We ran ωB97X-D3(BJ) on the transition state of the gas-phase ligand exchange Ir(EtCp)(CO)2 + AlH3 → IrH(CO)2 + AlH2(EtCp) (elementary reaction 1 of 2 in the spin-singlet route) and found that its magnitude of the imaginary frequency is 318 cm-1, its Ir-Al distance (additional bond between the two reactants) is 2.92 Å, its Ir-Al Mayer bond order (additional bond between the two reactants) is 0.18 and its total Hirshfeld charge on the first reactant's atoms is 0.24 e.